First-principles data

## (3 1 -2)-oriented Mg₄ZnO₅ surface in C2/m, No. 12
r2SCAN results
ΔE_ads(H₂O) at a metal/metalloid cation site: -0.62 eV
ΔE_ads(NH₃) at a metal/metalloid cation site: -0.58 eV
H₂O adsorption energy minus NH₃ adsorption energy on a metal/metalloid cation: -0.04 eV

## (0 1 0)-oriented ZrTi₂O₆ surface in P1, No. 1
r2SCAN results
remark: with the H2O split
ΔE_ads(H₂O) at a metal/metalloid cation site: -1.88 eV

## (1 2 1)-oriented orthorhombic perovskite ScAlO₃ surface
r2SCAN results
remark: with the H2O split
ΔE_ads(H₂O) at a metal/metalloid cation site: -2.35 eV
H₂O adsorption energy minus NH₃ adsorption energy on a metal/metalloid cation: -0.99 eV

## (0001)-oriented Y₆WO₁₂ surface in R-3, No. 148
r2SCAN results
remark: with the H2O split
ΔE_ads(H₂O) at a metal/metalloid cation site: -1.40 eV
H₂O adsorption energy minus NH₃ adsorption energy on a metal/metalloid cation: -0.64 eV

## (1 0 -1)-oriented HgTeO₃ surface in P-1, No. 2
r2SCAN results
ΔE_ads(H₂O) at a metal/metalloid cation site: -0.48 eV
ΔE_ads(NH₃) at a metal/metalloid cation site: -0.54 eV
H₂O adsorption energy minus NH₃ adsorption energy on a metal/metalloid cation: 0.05 eV

## (-1 1 1)-oriented Li₂MnW₂O₈ surface in P-1, No. 2
r²SCAN+U results
ΔE_ads(H₂O) at a metal/metalloid cation site: -0.91 eV
ΔE_ads(CO) at a metal/metalloid cation site: -0.32 eV
CO adsorption energy minus H₂O adsorption energy on a metal/metalloid cation: 0.59 eV

## (1 1 1)-oriented MgMo₂O₄ surface in Fd-3m, No. 227
r²SCAN+U results
remark: with the H2O split
ΔE_ads(H₂O) at a metal/metalloid cation site: -2.42 eV
CO adsorption energy minus H₂O adsorption energy on a metal/metalloid cation: 1.06 eV

## HfV2O6 in C2/m, (001) surface
r²SCAN+U results
ΔE_ads(H₂O) at a metal/metalloid cation site: -0.70 eV
ΔE_ads(NH₃) at a metal/metalloid cation site: -1.07 eV
H₂O adsorption energy minus NH₃ adsorption energy on a metal/metalloid cation: 0.37 eV

## Ag2ZrTeO6 in R-3, (11-23) surface
r2SCAN results
ΔE_ads(H₂O) at a metal/metalloid cation site: -1.07 eV
ΔE_ads(NH₃) at a metal/metalloid cation site: -1.07 eV
H₂O adsorption energy minus NH₃ adsorption energy on a metal/metalloid cation: 0.00 eV

## (11-20)-oriented SrBiFeTiO₆ surface in R3, No. 146
r²SCAN+U results
remark: with the H2O split
ΔE_ads(H₂O) at a metal/metalloid cation site: -2.33 eV

## (1 0 0)-oriented Ba₃Ga₄O₉ surface in P-1, No. 2
r2SCAN results
remark: with the H2O split
ΔE_ads(H₂O) at a metal/metalloid cation site: -1.80 eV
H₂O adsorption energy minus NH₃ adsorption energy on a metal/metalloid cation: -0.88 eV

## (0 1 0)-oriented PbZrO₄ surface in Pnc2, No. 30, on: cation
r2SCAN results
ΔE_ads(H₂O) at a metal/metalloid cation site: -1.07 eV
ΔE_ads(NH₃) at a metal/metalloid cation site: -0.87 eV
H₂O adsorption energy minus NH₃ adsorption energy on a metal/metalloid cation: -0.20 eV

## (0 1 0)-oriented gamma-Fe₂WO₆ surface
r²SCAN+U results
ΔE_ads(H₂O) at a metal/metalloid cation site: -1.07 eV
ΔE_ads(NH₃) at a metal/metalloid cation site: -1.22 eV
H₂O adsorption energy minus NH₃ adsorption energy on a metal/metalloid cation: 0.15 eV

## (0 1 0)-oriented CaAgAsO₄ surface in Cmcm, No. 63
r2SCAN results
ΔE_ads(H₂O) at a metal/metalloid cation site: -1.17 eV
ΔE_ads(NH₃) at a metal/metalloid cation site: -1.09 eV
H₂O adsorption energy minus NH₃ adsorption energy on a metal/metalloid cation: -0.09 eV

## (1 1 0)-oriented Hf₃SnO₈ surface in P1, No. 1, on: cation
r2SCAN results
remark: with the H2O split
ΔE_ads(H₂O) at a metal/metalloid cation site: -2.04 eV

## galaxite (MnAl₂O₄), (3 1 1) facet, on: cation
r²SCAN+U results
remark: with the H2O split
ΔE_ads(H₂O) at a metal/metalloid cation site: -2.99 eV
H₂O adsorption energy minus NH₃ adsorption energy on a metal/metalloid cation: -0.85 eV